Crystal & Symmetry & Case & Functional & Remark & Result \\
\hline
corundum (aluminum oxide) & - & (Zn$_{Al}$–Cu$_{i}$) defect complex, charge-state-specific ground-state geometry & DFT-HSE06 & the supercell may bias an open shell's anisotropy; not checked against measurements & change in formation energy per unit tensile biaxial strain in the (001) plane for charge state +1 with the Fermi level at the valence band maximum -142 meV/%; strain sensitivity of the defect formation energy under [100] uniaxial tensile stress, signed minimum over orientations (q = +1, Fermi level at VBM) -81 meV/%; formation energy change per unit tensile strain under [100] uniaxial stress, highest value over orientations, q = +1, E$_F$ at the valence band maximum -31 meV/% \\
β-gallium(III) oxide & C2/m & (Li$_{Ga}$–Zn$_{Ga}$) defect complex, charge-state-specific ground-state geometry & DFT-r2SCAN & the supercell may bias an open shell's anisotropy; not checked against measurements & dE_f/dε for biaxial strain in the (001) plane, tension positive, q = 0 -230 meV/%; strain derivative of the defect formation energy under uniaxial tension along [100], charge state 0 -150 meV/% \\
cubic scandia & - & (F$_{O}$–Zr$_{Sc}$) defect complex, charge-state-specific ground-state geometry & DFT-r2SCAN & the supercell may bias an open shell's anisotropy; not checked against measurements & lowest (most negative or least positive) strain derivative of the formation energy among defect orientations, (001) biaxial tension, charge state +1, Fermi level at the valence band maximum -70 meV/%; upper bound over defect orientations of the formation energy change per unit tensile biaxial strain in the (001) plane, charge +1, Fermi level at VBM -63 meV/%; strain sensitivity of the defect formation energy under [110] uniaxial tensile stress, signed minimum over orientations (q = +1, Fermi level at VBM) -36 meV/%; formation energy change per unit tensile strain under [110] uniaxial stress, highest value over orientations, q = +1, E$_F$ at the valence band maximum -13 meV/% \\
monoclinic zirconium dioxide & P2$_1$/c & (Sr$_{Zr}$–Ta$_{Zr}$) defect complex, charge-state-specific ground-state geometry & DFT-r2SCAN & the supercell may bias an open shell's anisotropy; not checked against measurements & change in formation energy per unit tensile biaxial strain in the (001) plane for charge state -2 with the Fermi level at the valence band maximum -246 meV/%; strain derivative of the defect formation energy under uniaxial tension along [100], charge state -2, Fermi level at the VBM -134 meV/% \\